Calculated properties

Formula; Symmetry; Method; m_h* at 9° from [110] [m₀]; m_h* at 18° from [1−10] [m₀]
C24H32Br2N4O6; P-1; r2SCAN+rVV10; 3.9; 4.2